With LDA, we obtain for intermetallic HfTi2Fe (P4/mmm) a θD from elastic constants of 342.8 K.